Crystal; Space group; System; Method; Remark; Result
reaction Al(Me-amd)(CH₃)* → Al(CH₃)* + Me-amd* on Co(0001); -; Me-amd: N,N'-dimethylacetamidinate; optB88-vdW//rev-vdW-DF2; the same calculation in rev-vdW-DF2 missed its lab check; forward barrier Ea,fwd, referenced to the adsorbed reactant 0.37 eV
bare InP(110); -; adsorbed product of the step NH3 → NH2* + H* (NH3 dissociates at a bond to H), coverage 0.68 per nm²; r²SCAN on r²SCAN+rVV10 geometries; the product may have lower forms; change in the vacuum energy level from the adsorbate-free to the adsorbate-covered surface 0.09 eV
4H-SiC; P63mc; Si on C's site next to vanadium (V, which isn't a vacancy) on Si's site, 4H polytype, charge +2, spin 1/2, on the hexagonal site of C and the hexagonal site of Si, about Cs symmetry; r²SCAN on HSE06 geometries; -; "net unpaired spin on all carbon atoms combined 0.12 electrons; net unpaired spin on all silicon atoms combined 0.05 electrons; net unpaired spin on all vanadium atoms combined 0.84 electrons"
β-Si₃N₄(0001) surface terminated with 6.0 NH₂ and 6.0 NH per nm²; -; "band of the rock of NH2 bonded to Si (the lower in wavenumber of 2 such; one mode per cell) at the reacting site after the step Ru(chd)(CO)3 → Ru(chd)(CO)2* + CO (chd = 1,3-cyclohexadiene), 1.5 nm² surface cell"; r²SCAN+rVV10; "such values missed their lab check in r2SCAN+rVV10; the product may have lower forms"; "harmonic vibrational frequency 841 1/cm; harmonic freq. (deuterated, H → D) 680 1/cm"
O diffusion along the Σ9 (114)[1-10] symmetric tilt grain boundary in bcc W; -; -; DFT-PBEsol; the same calculation in r2SCAN missed its lab check; "interstitial O migration energy along [1-10] 0.99 eV; interstitial O migration energy along [22-1] 3.10 eV"
OsAl; Pm-3m; Mn impurity, chemical-potential range limited by precipitation of the pure elements or by vacancies forming spontaneously, without other compounds as competing phases; RPBE on r²SCAN geometries; "the same calculation in r2SCAN missed its lab check; this route is in doubt"; "activation energy for Os-vacancy-mediated diffusion at equilibrium under Os-rich conditions, referenced to the most stable site 4.16 eV; equilibrium activation energy Q for diffusion via Os vacancies in the Al-rich limit, measured from its lowest-energy site 3.24 eV"
reaction Ru(CH3)Cp(CO)2* → Ru(CH3)Cp(CO)* + CO* on Ru(0001) precovered with 7.5 CO per nm²; -; supercell area of 1.59 nm²; RPBE//rev-vdW-DF2; the reactant is unbound in this method, so this means little; forward barrier Ea,fwd, referenced to the adsorbed reactant 0.27 eV
lone Mg adatom at a step of Cu(100) whose edge runs along a close-packed row; -; -; r²SCAN+rVV10; -; "nearest-neighbor Cu distance at the step foot 2.61 Å; Bader charge at the foot of the step 1.29 e; absolute Hirshfeld spin moment at the foot of the step 0.00 μ_B"
surface-hydroxylated α-Al₂O₃(1-102) with both non-bridging (4.1 nm⁻²) and bridging (4.1 nm⁻²) OH; -; "band of the bend of OH bonded to three Al (the highest in wavenumber of 4 such; 2 modes per cell) at the reacting site after the step O-H* + SiMe3(NMe2) → O-SiMe3* + HNMe2, 1.2 nm² surface cell"; DFT-PBEsol; "such values missed their lab check in r2SCAN+rVV10; the product may have lower forms"; harmonic band position averaged over modes with intensities as weights 1257 1/cm
wurtzite GaN; P63mc; Ge on Ga's site next to interstitial N, charge +1, spin 1/2, about C1 symmetry, nucleus: Ga with 4 N at 1.93 to 1.95 Å, 4.54 Å from the atom with the most spin; PBEsol on HSE06 geometries; -; "CQ(⁶⁹Ga) -4.92 MHz; spin density integrated over the atom's Voronoi cell 0.005 electrons"
an extra He atom in amorphous Ti37Al27C36; -; mean over cells, without zero-point energy; DFT-r2SCAN; "not checked against measurements; a cell of the glass isn't fully settled; the settled glass's own saddles weren't calculated, which makes the barrier unsure; for H in metallic glasses such barriers are mostly above the measured ones; a learned potential made the glass"; Ea,perm per atom (He gas reference) 2.81 eV
diamond cubic Si; Fd-3m; Ga on Si's site next to interstitial Co, charge 0, spin 1, about C3v symmetry, nucleus: Si with 3 Si at 2.35 to 2.36 Å, 1 Ga at 2.45 Å and 1 Co at 2.72 Å, 2.72 Å from the atom with the most spin, mean of 3 alike; DD-PBE0 on HSE06 geometries; -; spin density integrated over the atom's Voronoi cell 0.016 electrons